Compound & Space group & Case & Functional & Result \\
\hline
γ-palladium dichloride & - & - & r²SCAN+rVV10 & calculated Kane energy of the transition across the least direct gap 0.00 eV \\
Li4Mg2ON2 & P-3m1 & gap: HSE06, wavelength: 589, thickness: 500 & r2SCAN meta-GGA & calculated Kane energy of the transition across the least direct gap 4.78 eV \\
niobium oxydibromide & #8 & gap: HSE06, wavelength: 589, thickness: 500 & r2SCAN meta-GGA & calculated Kane energy of the transition across the least direct gap 0.00 eV \\
AgInI$_{2}$ & #140 & - & r²SCAN+rVV10 & calculated Kane energy of the transition across the least direct gap 0.00 eV; calculated height of the onset of absorption above the band gap 1.24 eV \\
AsPSe$_{3}$ & #143 & - & r²SCAN+rVV10 & calculated Kane energy of the transition across the least direct gap 0.44 eV \\
Zn2SnSiSb4 & I-4 & - & r2SCAN meta-GGA & calculated Kane energy of the transition across the least direct gap 15.53 eV; calculated height of the onset of absorption above the band gap 0.21 eV \\
InBF4 & Pnma & - & r2SCAN meta-GGA & calculated Kane energy of the transition across the least direct gap 0.05 eV \\
SiBr$_{2}$Cl$_{4}$ & #1 & - & r²SCAN+rVV10 & calculated Kane energy of the transition across the least direct gap 2.00 eV \\
RaBeCl4 & I41/a & gap: HSE06, wavelength: 589, thickness: 500 & r²SCAN+rVV10 & calculated Kane energy of the transition across the least direct gap 2.61 eV \\
ZnSn$_{4}$O$_{2}$(BO$_{3}$)$_{2}$ & #81 & - & r2SCAN meta-GGA & calculated Kane energy of the transition across the least direct gap 0.25 eV \\
Rb$_{2}$Na$_{2}$BaP$_{2}$ & #11 & - & r²SCAN+rVV10 & calculated Kane energy of the transition across the least direct gap 2.99 eV \\
Cu$_{2}$ZrBr$_{6}$ & #8 & - & r²SCAN+rVV10 & calculated Kane energy of the transition across the least direct gap 0.10 eV \\
K3Si3B2O10Cl & P1 & gap: HSE06, wavelength: 589, thickness: 500 & r2SCAN meta-GGA & calculated Kane energy of the transition across the least direct gap 0.71 eV \\
CsAg3S2 & C2/m & - & r²SCAN+rVV10 & calculated Kane energy of the transition across the least direct gap 0.69 eV \\
foordite tin niobate & - & - & r2SCAN meta-GGA & calculated Kane energy of the transition across the least direct gap 0.27 eV \\
Ge$_{2}$TeSe & #166 & gap: G0W0, wavelength: 1064, thickness: 500 & r2SCAN meta-GGA & calculated Kane energy of the transition across the least direct gap 0.12 eV \\